Formula & Symmetry & Case & Method & Remark & Result \\
\hline
Sc2Sb2Se3Te3 & Cm & - & vdW-DF3-opt1 & doubtful: it includes the strain energy of another functional's geometry & ΔE$_f$ -0.76 eV/atom \\
HfS$_2$Se$_2$Ti & C2/m & 2D slab, 4 layers & r2SCAN+D3(BJ) & - & cleaving energy 0.40 J m⁻² \\
Co$_3$CrS$_4$ & P-43m & - & r²SCAN & - & electronic density of states near the Fermi level (within about 0.4 eV) 0.920 states/eV per atom \\
AcHO & R-3m & - & HISS & - & computed band gap 4.89 eV \\
CuIn$_3$Sr & I4mm & (100)-oriented surface, 9.0 Å film & r2SCAN+SOC & doubtful & electronic density of states near the Fermi level (within about 0.2 eV) 0.480 states/eV per atom \\
Ca2Hf3O8 & C2/m & (110) surface, 16.4 Å film & GGA-PBEsol & - & valence band maximum below the vacuum level 6.02 eV \\
N$_2$NbY & Pnma & (010)-oriented surface, 6.5 Å film & PET-OMAD-S (machine-learned potential) & - & surface energy γ 1.96 J m⁻² \\
CeGa$_6$Pd & P4/mmm & - & HSE & - & electronic density of states near the Fermi level (within about 0.4 eV) 0.473 states/eV per atom \\